First-principles data

* hydroxylated wurtzite ZnO(0001), with 5.6 bridging OH per nm², surface Zn atom (bonded to 3 O, and to C of the adsorbate; 1.1 Å below the adsorbate-free surface's top heavy atom) beside intact adsorbed C2H4, coverage 0.92 per nm²: PBEsol ΔSCF on r²SCAN+rVV10 geometries (remark: the slab has an unscreened polarization field; the slab's own field lowers the top's lines by roughly 0.2 eV against the substrate's; its calibration, in a metal, may not carry over; a bond of the surface opens) BE(Zn 2p3/2) relative to E_vac of the surface prior to adsorption (single-line experimental calibration) 1023.77 eV